First-principles data

one Ni atom on a free-standing 1H-MoSe2 sheet with a MoSe3 vacancy complex cut from the top side, three Se neighbours of the missing Mo being absent was studied in HSE06+rVV10 on r2SCAN+rVV10 geometries (remark: not checked against measurements; the top is a crossing of two electronic states; assumes that the spin changes freely; leaving the opening costs more), where its activation energy for passing through the sheet from above, starting from the landing site equals 0.02 eV and its energy barrier for penetration through the sheet from below, measured from the landing site equals 0.08 eV.
single Pd atom on freestanding monolayer 1H-MoS2 with a V_Mo defect was studied in r2SCAN+rVV10 (remark: not checked against measurements; a trap on the path costs more to leave; leaving the opening costs more), where its penetration barrier through the sheet from the landing site equals 0.00 eV.
one Pt atom on free-standing monolayer 1T-ZrS2 with two S vacancies, one in each face and as close as they can be was studied in RPBE on r2SCAN+rVV10 geometries (remark: not checked against measurements; the empty opening is metastable; assumes that the spin changes freely; leaving the opening costs more), where its penetration barrier through the sheet from the landing site equals 1.27 eV.
single Rh atom on freestanding monolayer 1H-MoS2 with a top-and-bottom S pair both substituted by O was studied in rev-vdW-DF2 on r2SCAN+rVV10 geometries (remark: not checked against measurements), where its penetration barrier through the sheet from the landing site equals 3.09 eV.
one Zn atom on free-standing monolayer 1H-MoS2 with three empty S columns about one ring was studied in rev-vdW-DF2 on r2SCAN+rVV10 geometries (remark: not checked against measurements; leaving the opening costs more), where its penetration barrier through the sheet from the landing site equals 1.80 eV.
one Mo atom on free-standing monolayer 1H-WSe2 with two Se vacancies, one in each face and as close as they can be was studied in RPBE on r2SCAN+rVV10 geometries (remark: not checked against measurements; assumes that the spin changes freely; leaving the opening costs more), where its penetration barrier through the sheet from the landing site equals 2.15 eV.
Within r2SCAN+rVV10, Cu adatom on suspended single-layer 1H-MoS2 with a single Re_Mo substitution (remark: not checked against measurements; assumes that the spin changes freely) is found to have a penetration barrier through the sheet from the landing site of 3.31 eV.
one Co atom on a free-standing trigonal-prismatic (1H) NbS2 monolayer missing one S atom from its upper face was studied in r2SCAN+rVV10 on rev-vdW-DF2 geometries (remark: not checked against measurements; a trap on the path costs more to leave; assumes that the spin changes freely; noisy, as this method makes the sheet falsely magnetic), where its activation energy for passing through the sheet from above, starting from the landing site equals 1.62 eV and its energy barrier for penetration through the sheet from below, measured from the landing site equals 1.93 eV.
Within r2SCAN+rVV10, one Sb atom on free-standing nanoporous graphene with a pore made by removing one carbon hexagon, its 6 rim atoms replaced by O (remark: not checked against measurements; assumes that the spin changes freely) is found to have a penetration barrier through the sheet from the landing site of 1.30 eV.
one Zn atom on a free-standing trigonal-prismatic (1H) WS2 monolayer missing two adjacent S atoms from its upper face was studied in rev-vdW-DF2 on r2SCAN+rVV10 geometries (remark: not checked against measurements; assumes that the spin changes freely), where its activation energy for passing through the sheet from above, starting from the landing site equals 3.83 eV and its energy barrier for penetration through the sheet from below, measured from the landing site equals 3.83 eV.
Within r2SCAN+rVV10, single Ni atom on unsupported single-vacancy (SV) graphene, one C removed and the 3 vacancy-edge atoms exchanged for N (remark: not checked against measurements; leaving the opening costs more) is found to have a penetration barrier through the sheet from the landing site of 1.22 eV.
single-atom Na on a suspended graphene monolayer with a 21.8° misorientation tilt grain boundary built from pentagons and heptagons was studied in RPBE on r2SCAN+rVV10 geometries (remark: not checked against measurements), where its penetration barrier through the sheet from the landing site equals 9.46 eV.